Computed values

ScAl3O6 [R3] by DFT (r2SCAN) -> directionally averaged hole effective mass (harmonic mean) 1.201 m_0
Na2TaNbO6 [C2, monoclinic] by DFT (r2SCAN) -> directionally averaged hole effective mass (harmonic mean) 2.476 m_0
CsNbWO6 [Imma, orthorhombic] by DFT (PBE) -> directionally averaged hole effective mass (harmonic mean) 1.634 m_0
SiAs2O7 [P63/m, hexagonal] by DFT-LDA (remark: doubtful) -> directionally averaged hole effective mass (harmonic mean) 3.258 m_0
Ca3ZnF8 [Cmmm, orthorhombic] by DFT (PBEsol) (remark: doubtful) -> directionally averaged hole effective mass (harmonic mean) 3.894 m_0
Li2BiNbO6 [R-3], +1% biaxial strain in the (0001) plane by DFT (r2SCAN) -> directionally averaged hole effective mass (harmonic mean) 2.106 m_0
Mg3Zn3S5Se [P3m1, trigonal] by DFT (PBE) -> directionally averaged hole effective mass (harmonic mean) 0.447 m_0
cubic perovskite BZO by TPSS (remark: doubtful) -> directionally averaged hole effective mass (harmonic mean) 1.234 m_0
Ba2TiPbO6 [P4/mmm, tetragonal] by DFT (PBEsol) -> directionally averaged hole effective mass (harmonic mean) 1.181 m_0
spinel disodium tungstate, -1.5% axial strain in the [111] direction by DFT (r2SCAN) -> directionally averaged hole effective mass (harmonic mean) 4.618 m_0, E_strained − E_unstrained 0.749 meV per atom, uniaxial stress σ (positive in tension) -1.189 GPa
GeSi2O6 [C222] by rSCAN (remark: doubtful) -> directionally averaged hole effective mass (harmonic mean) 2.806 m_0
Ti2GeSiO8 [C2/m, monoclinic] by LAK -> directionally averaged hole effective mass (harmonic mean) 1.791 m_0
LiMgAlF6 [P-31c, trigonal] by DFT (PBE) (remark: doubtful) -> directionally averaged hole effective mass (harmonic mean) 2.507 m_0
rubidium hydride (RbH) [Fm-3m, cubic], lattice parameters set to KH values by DFT (PBE) -> directionally averaged hole effective mass (harmonic mean) 0.753 m_0
Cs2LiGaH4F2 [C2/m, monoclinic], -2% axial strain in the [001] direction by GLLB-SC -> directionally averaged hole effective mass (harmonic mean) 1.269 m_0
CdPbSeTe [P3m1] by DFT (PBEsol) -> directionally averaged hole effective mass (harmonic mean) 0.415 m_0
SnSi2C3 [I-4m2, tetragonal], -1.2% equibiaxial strain in (001) by DFT-LDA -> directionally averaged hole effective mass (harmonic mean) 0.474 m_0, E_strained − E_unstrained 4.078 meV per atom, average in-plane normal stress (+ tensile, − compressive) -4.729 GPa
Al4As3Sb [R3m], +1.2% biaxial strain in the (10-10) plane by DFT (PBEsol) -> directionally averaged hole effective mass (harmonic mean) 0.237 m_0, E_strained − E_unstrained 2.811 meV per atom, average in-plane normal stress (+ tensile, − compressive) 1.543 GPa
BaCaTi2O6 [P4mm, tetragonal], (001) biaxial strain, ε∥ = +3%, ε⊥ = 0 by DFT (PBE) (remark: doubtful) -> directionally averaged hole effective mass (harmonic mean) 1.677 m_0
PZT 50/50 (Pb2ZrTiO6) [Pmm2, orthorhombic] by PBEsol+U (remark: doubtful) -> directionally averaged hole effective mass (harmonic mean) 0.566 m_0
RuO4 [C2/c], at 6 GPa by DFT-LDA (remark: doubtful) -> directionally averaged hole effective mass (harmonic mean) 1.275 m_0
MgCd3S2Se2 [Amm2, orthorhombic], -2.4% equibiaxial strain in (010) by DFT (r2SCAN) -> directionally averaged hole effective mass (harmonic mean) 0.376 m_0
Ba2ZrTiO6 [Fm-3m, cubic], -0.5% axial strain in the [110] direction by rev-vdW-DF2 (remark: doubtful) -> directionally averaged hole effective mass (harmonic mean) 1.144 m_0
BaSnTi2O6 [P4/mmm, tetragonal] by DFT-LDA (remark: doubtful) -> directionally averaged hole effective mass (harmonic mean) 0.839 m_0
γ-Si3N4 [Fd-3m] by GFN1-xTB (tight binding) -> directionally averaged hole effective mass (harmonic mean) 0.897 m_0
Pb2HfTiO6 [P4mm], -1.5% biaxial strain in the (100) plane by DFT (PBE) -> directionally averaged hole effective mass (harmonic mean) 0.542 m_0, E_strained − E_unstrained 4.366 meV per atom, average in-plane normal stress (+ tensile, − compressive) -3.163 GPa
natisite-type lithium titanium silicate, -0.75% equibiaxial strain in (001) by DFT (PBE) -> directionally averaged hole effective mass (harmonic mean) 1.587 m_0, E_strained − E_unstrained 0.788 meV per atom, average in-plane normal stress (+ tensile, − compressive) -1.624 GPa
Sr2HfGeO6 [Fm-3m, cubic] by DFT-LDA (remark: doubtful) -> directionally averaged hole effective mass (harmonic mean) 1.143 m_0
LiGaMo2O8 [P-1, triclinic] by DFT (PBEsol) (remark: doubtful: two programs disagree under PBEsol) -> directionally averaged hole effective mass (harmonic mean) 5.517 m_0
h-boron nitride, (0001) biaxial strain, ε∥ = +2%, ε⊥ = 0 by DFT (PBE) (remark: doubtful) -> directionally averaged hole effective mass (harmonic mean) 0.927 m_0
Cu2GaAlO4 [P-3m1, trigonal], uniaxial [11-20] strain of +1%, laterally clamped by DFT (PBEsol) (remark: doubtful) -> directionally averaged hole effective mass (harmonic mean) 3.045 m_0
GeBi2Sb2I2 [R-3m, rhombohedral] by DFT-LDA -> directionally averaged hole effective mass (harmonic mean) 0.071 m_0